Computed values

## C6H7N3OS in P21/c
HSE06+D3 results
shortest O nearest-neighbour distance: 1.250 Å
distance from O to its farthest first-shell neighbor: 1.250 Å